Calculated properties

In-Ga-Zn oxide (amorphous, 2:1:2 metal atomic ratio), Zn atom (bonded to 4 O; 3.83 Å from the defect) at interstitial H (charge +1; as a hydroxyl; nearest metals Zn at 2.5 Å, Ga at 2.5 Å, Zn at 2.5 Å, In at 2.7 Å and In at 2.7 Å); HSE06 on r2SCAN geometries (remark: such values missed their lab check; a learned potential made the glass; includes a lasting rearrangement of the glass); ⁶⁷Zn NQCC (C_Q): -20.9 MHz
a-InGaZnO4 surface at a coverage of 6.9 OH/nm², band of the bend of OH bonded to Ga and In (the higher in wavenumber of 2 such; one mode per cell) at the reacting site before the step O-GaMe2* + H2O → O-GaMe(OH)* + CH4 (earlier: GaMe3 binds at O-H and loses Me as CH4), A_cell = 1.2 nm²; r2SCAN+rVV10 (remark: not checked against measurements; one small patch, and a learned potential made the glass); IR band intensity per simulation cell (electric field along the surface normal): 11 km/mol
single Cs atom on freestanding 1T-TiS2 monolayer with two S vacancies at nearest sites on opposite faces, relaxed adsorption geometry; r2SCAN+rVV10 (remark: this method missed its lab check); distance from the sheet's mid-plane: 3.23 Å
monoclinic ZrO2 [P2_1/c, monoclinic], point defect Ru_Zr, charge -3, spin 1/2, about C1 symmetry, nucleus: Zr with 7 O at 2.12 to 2.30 Å and 1 Ru at 2.68 Å, 2.68 Å from the atom with the most spin; HSE06 (remark: hardly checked against measurements for such a metal; this charge is never the stable one; the isotropic part lacks core polarization); b(⁹¹Zr) (axial hf coupling, A∥ = a + 2b): 1.20 MHz
4H-SiC, point defect Fe_i, 4H polytype, charge +2, atom: Si with 4 C at 1.79 to 1.96 Å and 1 Fe at 2.11 Å, 2.1 Å from the defect; HSE06 ΔSCF on r2SCAN geometries (remark: such values missed their lab check; the frozen core may make Si's shifts 10 to 20% too large); silicon 2p core-electron binding energy minus its value at the same site in the defect-free lattice: 1.36 eV; Si 2p core-level binding energy shift relative to the average over Si sites in the perfect crystal: 1.38 eV
ZrAl3 [I4/mmm], cleavage on the (101) plane, D023 structure, with a stepped cut in a cell of 8.00 × 9.06 Å at 77°; r2SCAN+rVV10 on r2SCAN geometries (remark: not checked against measurements); work of cleavage into two relaxed surfaces with the energetically most favourable structure found at the r2SCAN level: 3.95 J/m²
polar Pca2₁ ZrO2 containing Zn on 3.12% of cation sites together with compensating O-site vacancies on 1.56% of O sites, (111)-oriented film at 0% epitaxial strain, biaxial, one Zr31ZnO63 special quasirandom structure, uniform switching through the Pbcm phase, oxygen ions passing through the cation planes; PBEsol (remark: the same calculation in r2SCAN+rVV10 missed its lab check; real films switch at far lower fields); homogeneous-switching coercive field from the path's steepest slope, forward: 14.5 MV/cm; backward intrinsic coercive field (maximum-slope estimate from the switching path): 13.9 MV/cm
gaseous VBr, name: vanadium monobromide; binary-encounter-Bethe (BEB) theory on G0W0 levels//ωB97X-D3(BJ) (remark: not checked against measurements); total electron impact ionisation cross-section at 50 eV: 9.28 Å²; total electron impact ionisation cross-section at 70 eV: 9.41 Å²; total electron impact ionisation cross-section at 100 eV: 8.95 Å²; total electron impact ionisation cross-section at 200 eV: 6.99 Å²; total electron impact ionisation cross-section at 500 eV: 4.10 Å²; total electron impact ionisation cross-section at 1000 eV: 2.49 Å²
short-circuited W(110)/wurtzite Al0.67Sc0.33N(0001)/W(110) capacitor, 8 cation planes thick, ordered alloy with zigzag chains of the rarer cation, bcc W strained to fit the film, abrupt single-domain model, with 2/3 N added for each outermost cation at its top interface, polarized away from the top interface; RPBE on r2SCAN+rVV10 geometries (remark: not checked against measurements; an electrode reconstructed); internal electric field along the film normal (positive along the polarization): -2.5 MV/cm
pristine NiAl(110), ordered monolayer of the phosphonic acid C11H25O4P (R-PO(OH)2 → RPO3H* + ½ H2, R = 11-hydroxyundecyl), packing density 3.46 molecules/nm², 2 per supercell; rev-vdW-DF2 (remark: this kind of calculation missed its lab check; such tilts were far too large); average chain tilt angle with respect to the surface normal: 49 degrees
low-cristobalite SiO2(101) surface with 4.9 Cl per 100 Å², etch step (*O)3SiCl + HCl(g) + H2O(g) → (*O)2SiCl2 + *OH + H2O(g) (HCl breaking the Si-O back bond, with H2O as the proton's relay), 1.63 nm² slab model; transition-state theory on rev-vdW-DF2//r2SCAN+rVV10 (remark: r2SCAN+rVV10 missed its lab check on barriers; the products lie above the transition state); common logarithm of the rate coefficient in s⁻¹ for crossing the barrier from the adsorbed state at 25 °C: -16.1; common logarithm of the rate coefficient in s⁻¹ for crossing the barrier from the adsorbed state at 250 °C: -4.6; common logarithm of the rate coefficient in s⁻¹ for crossing the barrier from the adsorbed state at 600 °C: 1.4
reaction in which ClO⁻ in water oxidizes the silicon–silicon bond of the Si model cluster SiF3-SiH3, with 3 extra water molecules treated explicitly, 1 mol L⁻¹ etchant, oxidation via a multistep mechanism; ωB97M-V/C-PCM//B3LYP-D4 (remark: this method missed its lab check); ΔG(separated reactants → reactant complex) at 25 °C: 29.2 kJ mol⁻¹; G_rel of the intermediate (adduct, 25 °C, separated reactants as reference): -30.1 kJ mol⁻¹; Gibbs energy of the second transition state relative to the separated reactants (2 Si-O bonds form, Si-Si breaks, O-Cl breaks and 2 H transfers, 25 °C): 31.2 kJ/mol; G_rel of the product complex (25 °C, reference: infinitely separated reactants): -520.9 kJ mol⁻¹
molybdenum growth reaction MoCl5(gas) + 5/4 SiH4(gas) → Mo(solid) + 5/4 SiCl4(gas) + 5/2 H2(gas); CCSD(T) with measured sublimation enthalpies; 298 K reaction enthalpy: -4.94 eV
amorphous In-Ga-O with In:Ga = 3:1, O atom (bonded to 3 In and 1 Ga; 2.69 Å from the defect) at an O vacancy holding two H (charge +2; as one H on metal and a hydroxyl; the missing O was bonded to 3 In and 1 Ga; nearest metals In at 2.1 Å, Ga at 2.2 Å, In at 2.2 Å, In at 2.5 Å and In at 3.4 Å); r2SCAN (remark: such values missed their lab check; a learned potential made the glass); ¹⁷O C_Q: 1.84 MHz; quadrupolar asymmetry parameter ηQ: 0.20
NH2* on hfac-precovered Ir(111) (1.9 hfac/nm²), 1.61 nm² cell, hfac: hexafluoroacetylacetonate; r2SCAN+rVV10//rev-vdW-DF2 (remark: the same calculation in rev-vdW-DF2 missed its lab check on clean surfaces; the layer rearranges into a higher form than its reference, and a lower one may exist; the clean surface's cell may differ in width); E_ads − E_ads(clean surface), positive if weaker: -0.22 eV
amorphous In-Zn-O with In:Zn = 2:1, Zn atom (bonded to 4 O; 2.32 Å from the defect) at interstitial H (charge -1; as H on metal; nearest metals Zn at 2.0 Å, In at 2.0 Å, Zn at 2.0 Å, Zn at 2.3 Å and Zn at 3.1 Å); LAK on r2SCAN geometries (remark: such values missed their lab check; a learned potential made the glass; it may ionize in a larger cell; usually not the lowest form at this charge); ⁶⁷Zn NQCC (C_Q): 34.9 MHz
Cl substituting for Si at the coincidence interface of B20 CoSi(001) with TiN(001), area per solute 0.77 nm², supercell with 4:9 surface cells, rotation angle 0°, in-plane strains in TiN of -2.4% and -2.4%; r2SCAN (remark: this method missed its lab check; an idealized interface, with no sites tried inside the TiN; r2SCAN probably overstates its magnetism; the host has moments that may be an artifact; the interface was relaxed in a higher electronic state); ΔW_sep per solute atom (Rice-Wang), solute on the CoSi fracture surface, negative for embrittlement: -2.10 eV; ΔW_sep (solute on the CoSi fracture surface): -0.44 J/m²
HfZrO4 [Pc, monoclinic], (N_O + Ta_Hf) complex, polar orthorhombic phase, Hf and Zr in alternate (001) planes, charge +1, spin 1/2, on the O site with 2 Hf and 1 Zr at a mean 2.11 Å, about C1 symmetry, nucleus: O with 1 Ta at 2.15 Å, 2 Zr at 2.17 to 2.31 Å, 1 Hf at 2.18 Å and 1 O at 2.46 Å, 2.63 Å from the atom with the most spin; DD-PBE0 on HSE06 geometries (remark: this charge is never the stable one); ¹⁷O Fermi contact term: -18.4 MHz; anisotropic ¹⁷O hyperfine coupling constant b (A∥ = a + 2b): -7.67 MHz; ¹⁷O quadrupole coupling constant: -2.61 MHz; local spin population from Voronoi analysis: 0.045 electrons
In-Ga-Zn oxide (amorphous, 3:2:1 metal atomic ratio), O atom (bonded to 2 In and 2 Ga; 3.05 Å from the defect) at an O vacancy (charge 0; the missing O was bonded to 1 In, 2 Ga and 1 Zn; nearest metals In at 1.6 Å, Ga at 1.6 Å, Ga at 2.7 Å, Zn at 3.1 Å and Ga at 3.2 Å); LAK on r2SCAN geometries (remark: such values missed their lab check; a learned potential made the glass; the structure isn't a minimum in HSE06); ¹⁷O C_Q: 2.70 MHz
reaction Hf(N(CH3)2)2(NH2)(Cp)* + H* → Hf(N(CH3)2)(NH2)(Cp)* + HN(CH3)2* on Hf/N-terminated HfN(100); RPBE//rev-vdW-DF2 (remark: this method puts whole depositions too far uphill); ΔE_rxn (species adsorbed separately): -0.05 eV
In-Ga-Zn oxide (amorphous, 5:1:3 metal atomic ratio), O atom (bonded to 1 In, 1 Ga and 2 Zn; 3.17 Å from the defect) at an O vacancy (charge 0; the missing O was bonded to 2 In and 2 Zn; nearest metals Zn at 1.6 Å, Zn at 1.7 Å, In at 2.0 Å, In at 2.3 Å and Ga at 3.3 Å); LAK on r2SCAN geometries (remark: such values missed their lab check; a learned potential made the glass; the structure isn't a minimum in HSE06); ¹⁷O C_Q: -1.96 MHz
amorphous In-Ga-O with In:Ga = 2:1, Ga atom (bonded to 5 O; 2.06 Å from the defect) at an O vacancy with one H 4.4 Å away (charge +1; as H on metal; the missing O was bonded to 1 In and 2 Ga; the metals nearest to the vacant site are Ga at 2.1 Å, Ga at 2.5 Å, In at 2.7 Å, In at 3.1 Å and Ga at 3.2 Å); HSE06 on r2SCAN geometries (remark: such values missed their lab check; a learned potential made the glass; the sign means little, as η is near 1); quadrupole interaction constant C_Q of the ⁷¹Ga nucleus: -10.1 MHz
amorphous In-Zn-O with In:Zn = 5:1, H atom (neighbours In at 1.87 Å (which has 4 O), In at 2.04 Å (5 O); nearest O at 2.41 and 2.62 Å) at interstitial H (charge -1; as H on metal; nearest metals In at 1.9 Å, In at 2.0 Å, In at 2.8 Å, Zn at 3.0 Å and In at 3.2 Å); r2SCAN (remark: such values missed their lab check, which had only other elements; a learned potential made the glass; usually not the lowest form at this charge; includes a lasting rearrangement of the glass); ²H quadrupole coupling C_Q (eQV_zz/h): 0.056 MHz; quadrupolar asymmetry parameter ηQ: 0.09
α-Al2O3 [R-3c, rhombohedral], (Si_Al + Zr_Al) complex, charge -1, spin 1/2, about C1 symmetry, nucleus: Al with 6 O at 1.73 to 2.03 Å, 2.89 Å from the atom with the most spin; HSE06 (remark: this charge is never the stable one; the isotropic part lacks core polarization); smallest-magnitude principal component of A(²⁷Al): 26.3 MHz; ²⁷Al principal hyperfine constant Aii (middle in magnitude): 27.2 MHz; largest-magnitude principal value of the ²⁷Al hyperfine tensor: 29.1 MHz
amorphous Ga-Zn-O with Ga:Zn = 1:2, O atom (bonded to 3 Zn; 3.05 Å from the defect) at an O vacancy holding two H (charge +2; as one H on metal and a hydroxyl; the missing O was bonded to 1 Ga and 3 Zn; nearest metals Zn at 1.7 Å, Zn at 2.0 Å, Zn at 2.9 Å, Ga at 3.0 Å and Zn at 3.1 Å); r2SCAN (remark: such values missed their lab check; a learned potential made the glass; includes a lasting rearrangement of the glass; the sign means little, as η is near 1); ¹⁷O C_Q: -4.06 MHz; quadrupolar asymmetry parameter ηQ: 1
hydroxylated rutile SnO2(110), with 4.7 terminal OH and 4.7 bridging OH per nm², ordered monolayer of the aminosilane C14H16F17NSi (O-H* + R-SiMe2(NMe2) → O-SiMe2R* + HNMe2, R = 1H,1H,2H,2H-perfluorodecyl), packing density 2.33 molecules/nm², 1 per supercell; r2SCAN+rVV10 on rev-vdW-DF2 geometries (remark: this kind of calculation missed its lab check; sensitive to the slab's thickness; such changes were mostly too negative); ΔΦ (vacuum level shift, no band bending): 0.53 eV
Si(100) slab with I surface coverage of 1.7 atoms per square nanometre, built from the bare p(2×2) surface with buckled dimers, A = 1.18 nm² per surface cell; rev-vdW-DF2//r2SCAN+rVV10 (remark: r2SCAN+rVV10 missed its lab check on level shifts); vacuum-level shift ΔE_vac from the unmodified surface, with the slab-interior potential as reference: 0.12 eV
hexagonal MoSi2 [P6_222, hexagonal], C40-type structure, tensile axis [0001], uniaxial stress state; r2SCAN (remark: treated as a metal, though r2SCAN gives it a small gap; past the first instability in r2SCAN); true stress σ at a tensile strain of 30%: 36.1 GPa; true stress σ at a tensile strain of 32.5%: 35.2 GPa
baddeleyite-type HfO2, (F_O + In_Hf) complex, lowest-energy configuration for each charge state; DD-r2SCAN (remark: not checked against measurements); relaxation volume of the defect with charge +1, electron chemical potential at the VBM: 2.9 Å^3; relaxation volume ΔV_rel of the +1 charge state, Fermi energy at the conduction band edge: 4.2 Å^3
interstitial O near the interface of amorphous HfO2 on amorphous Al2O3, 0.3 Å into the amorphous Al2O3 from interface 2, bonded to 2 Al + 1 Hf at charge 0, bonded to 2 Al + 1 Hf at charge -2; r2SCAN (remark: one site in one model; a metastable level in HSE06; the same calculation in HSE06 missed its lab check); ε(0/-1) − E_VBM, a-HfO2: 1.50 eV
near-interface O vacancy at Al2O3 on cation-terminated In0.5Ga0.5As(001), 0.1 Å into the In0.5Ga0.5As from interface 1, its upper cation-terminated (001) face against Al2O3; TASK (remark: one site in one model; shallow levels aren't counted); thermodynamically stable charge state for all Fermi levels in the In0.5Ga0.5As gap: 0.00 e
vapor-phase conversion of SiBr3CH3 and Al(CH3)3 into SiBr2(CH3)2 and Al(CH3)2Br by exchange of ligands; ωB97X-D3(BJ); ΔS_rxn at 298 K and 1 bar: 5.0 J/(mol K); ΔZPVE from reactants to products: 5.5 kJ mol⁻¹